[r2SCAN+rVV10] SbAs2P (Pm): average volume per atom = 24 A^3/atom